{"formula": "MgBeGe2P4", "sg": "I-4", "xc": "HSE06", "computed VBM–CBM gap [eV]": 1.95}
{"formula": "Mg3Cd3Se5Te", "sg": "P3m1", "case": "-2.4% uniaxial strain along [0001]", "xc": "PBEsol", "computed VBM–CBM gap [eV]": 0.56}
{"formula": "ZrMoZn4", "sg": "F-43m", "xc": "HSEsol", "computed VBM–CBM gap [eV]": 0.00}
{"formula": "rock salt barium monotelluride", "sg": "Fm-3m", "case": "at 1 GPa", "xc": "GW (G0W0@PBE)", "computed VBM–CBM gap [eV]": 2.39}
{"formula": "Ca3Se2Te", "sg": "P-3m1", "case": "at 3 GPa", "xc": "DD-PBE0", "computed VBM–CBM gap [eV]": 2.26}
{"formula": "Ba2Tl2O5", "sg": "Ima2", "case": "under biaxial strain of -1.2% in the (001) plane", "xc": "r²SCAN+SOC", "computed VBM–CBM gap [eV]": 0.00}
{"formula": "Pd2AuIn4", "sg": "C2/m", "case": "sheared by +4.5% between the [010] and [001] axes", "xc": "HISS", "computed VBM–CBM gap [eV]": 0.00}
{"formula": "Mg2CoSn", "sg": "P63/mmc", "xc": "HSE06", "computed VBM–CBM gap [eV]": 0.00}
{"formula": "Pb2ZnSnSe4", "sg": "R-3m", "case": "at the lattice parameters of Pb2CdSnSe4", "xc": "AM05", "computed VBM–CBM gap [eV]": 0.15}
{"formula": "CaLaIn4", "sg": "Imm2", "case": "-3% [100] uniaxial strain", "xc": "r2SCAN", "computed VBM–CBM gap [eV]": 0.00}
{"formula": "Ta4Mo3", "sg": "P6/mmm", "case": "at the lattice parameters of Ta4Cr3", "xc": "HSE06", "computed VBM–CBM gap [eV]": 0.00}
{"formula": "Cu2GaBS4", "sg": "I-4", "xc": "r²SCAN+SOC", "computed VBM–CBM gap [eV]": 2.19}